Simulation summary

When rhombohedral Au3Rb2Sb (space group R3m, #160) is calculated with r2SCAN with spin-orbit coupling, the spin splitting at the valence edge in r2SCAN is 119 meV, the spin splitting at the conduction edge in r2SCAN is 77 meV and the valley splitting of the valence edge in r2SCAN is 119 meV.

We ran r2SCAN with spin-orbit coupling on orthorhombic Ga2Hg3Te5Cl2 (space group Amm2, #38) and found that its spin splitting at the valence edge in r2SCAN is 61 meV, its Rashba coefficient of the valence edge in r2SCAN is 1.53 eV Å, its share of the valence edge's spins on one axis in r2SCAN is 97 %, its overall share of the valence edge's spins on one axis in r2SCAN is 96 % and its spin splitting at the conduction edge in r2SCAN is 47 meV.